Mg2Si2GeO8 (space group C2)
functional: AM05
me*: 0.44 m₀

YHBrI (space group P6₃mc, no. 186), -2% uniaxial strain parallel to [0001]
functional: RS-DDH
calculated electronic band gap: 4.54 eV

K₂Sr₂AsPO₈ (space group Amm2, no. 38)
functional: AM05
calculated electronic band gap: 4.20 eV

Zn₂BeS₃ (space group R3m, no. 160)
functional: PET-OMat-S+D3(BJ) (machine-learned potential)
lowest ω_opt(Γ) (< 0 if imaginary): 62.54 cm⁻¹
orientation-averaged phonon thermal conductivity at 300 K: 21.91 W/(m·K)
κL (⊥ c, 300 K): 23.11 W/(m·K)
phonon thermal conductivity along the c-axis at 300 K: 19.51 W/(m·K)
lattice thermal conductivity (κxx + κyy + κzz)/3 at 300 K with one isotope per element: 23.16 W/(m·K)

W₃Mo₂C₅ (space group Amm2, no. 38)
functional: DFT (PBEsol)
N(E) within ~0.2 eV of EF: 0.181 states/eV per atom
Hill shear modulus: 281.9 GPa
modulus of elasticity (Hill average): 682.8 GPa
Poisson's ratio (Hill): 0.211
longitudinal wave speed cL in a polycrystal: 7.686 km/s
speed of sound (shear waves, polycrystal): 4.651 km/s

Mg3GaC (space group Pm-3m)
functional: vdW-DF2
formation energy: 0.00 eV/atom

ZnAg₂MgCa (space group F222, no. 22)
functional: r2SCAN+D3(BJ)-ATM+SOC
N(E) within ~0.4 eV of EF: 0.436 states/eV per atom

TiYPO (space group P4/nmm, no. 129)
functional: DFT (LDA)
N(E) within ~0.2 eV of EF: 0.446 states/eV per atom

Cu₂SrTe₂ (space group I4/mmm, no. 139), +2.4% uniaxial strain parallel to [100]
functional: DFT (PBEsol)
lowest ω_opt(Γ) (< 0 if imaginary): 22.38 cm⁻¹

Ir4PdAuZn6 (space group I4/mmm), -1% uniaxial strain along [001]
functional: hybrid DFT (HSE06)
V/N: 14.0 Å³ per atom

InLaAg2 (space group Fm-3m)
functional: DFT (r2SCAN)
formation energy: -0.40 eV/atom

IrLa₂Ca (space group R3̄m, no. 166)
functional: MS-PBEl
N(E) within ~0.2 eV of EF: 0.873 states/eV per atom
average Fermi velocity: 3.414 10⁵ m/s

Pd₂CoFeP₂ (space group P4̄m2, no. 115)
functional: hybrid DFT (HSE06)
V/N: 12.2 Å³ per atom

Mg2HgO3 (space group P-6m2)
functional: DFT (PBEsol)
V/N: 13.5 Å³ per atom

HfMn2O6 (space group P-31m)
functional: DFT (r2SCAN)
remark: not the ground state
V/N: 10.2 Å³ per atom

iron monoboride (space group P6̄m2, no. 187), (112̄0)-plane biaxial strain: +2.25%
functional: DFT (r2SCAN)
calculated electronic band gap: 0.00 eV
experiment: unstrained FeB (Pnma): band gap = 0 eV (a metal, no gap)

Cs2SrS2O8 (space group R-3m)
functional: DFT (r2SCAN)
formation energy: -2.20 eV/atom

Cd₅MgS₆ (space group C222, no. 21)
functional: DFT (PBEsol)
remark: without LO-TO splitting
highest-frequency Γ mode without LO–TO splitting: 343 cm⁻¹

Sr₂SeH₂ (space group I4/mmm, no. 139)
functional: DFT (PBEsol)
static dielectric constant: 12.6

methane (space group C2/c, no. 15), at a pressure of 4 GPa
functional: r2SCAN+D3(BJ)
remark: without LO-TO splitting
highest-frequency Γ mode without LO–TO splitting: 3220 cm⁻¹

NiMn₂Cr (space group P4/mmm, no. 123), +0.75% uniaxial strain parallel to [100]
functional: DFT (PBEsol)
remark: doubtful
N(E) within ~0.2 eV of EF: 0.900 states/eV per atom
average Fermi velocity: 2.081 10⁵ m/s
spin polarization ratio near the Fermi energy: -50.44 %
largest single-site spin moment (m_max): 2.475 Bohr magnetons
E_strain: 0.153 meV/atom
uniaxial stress (tension positive): 0.742 GPa

PdNiGe (space group P4/nmm)
functional: DFT (r2SCAN)
ρλ along the c-axis: 30.84 10⁻¹⁶ Ω m²

HfZr2Rh6Ga3 (space group Immm), at 7.5 GPa
functional: hybrid DFT (HSE06)
V/N: 14.8 Å³ per atom

Hg₃BeS₄ (space group I4̄2m, no. 121)
functional: MACE-MPA-0 (machine-learned potential)
lowest ω_opt(Γ) (< 0 if imaginary): 33.80 cm⁻¹

GeSbTe3 (space group R3m)
functional: r2SCAN+rVV10
V/N: 30.2 Å³ per atom

MgPb2SnS4 (space group C2/m), at 3 GPa
functional: DFT (PBEsol)
remark: doubtful: the gap is so narrow that the bands may be crossed or inverted
calculated direct gap Eg,dir: 0.472 eV

Sc3Zn2Ge (space group P-3m1)
functional: PET-MAD-S 1.6 (machine-learned potential)
remark: without LO-TO splitting
highest-frequency Γ mode without LO–TO splitting: 235 cm⁻¹

FeGaGe (space group F-43m)
functional: LDA (VWN)
N(E) within ~0.2 eV of EF: 0.844 states/eV per atom
average Fermi velocity: 4.249 10⁵ m/s

titanium(II) selenide (space group P6̄m2, no. 187)
functional: rVV10
remark: without LO-TO splitting
highest-frequency Γ mode without LO–TO splitting: 268 cm⁻¹

MgSrO₂ (space group P4/nmm, no. 129)
functional: DFT (PBEsol)
formation energy: -2.68 eV/atom

PtNiGeSi (space group Pmm2)
functional: SOGGA
V/N: 13.5 Å³ per atom

In₂SbAs (space group P4̄m2, no. 115)
functional: DFT (PBEsol)
Hill shear modulus: 22.38 GPa
modulus of elasticity (Hill average): 58.21 GPa
second-order elastic constant C11: 82.74 GPa
second-order elastic constant C12: 25.04 GPa
second-order elastic constant C13: 38.61 GPa
second-order elastic constant C33: 67.45 GPa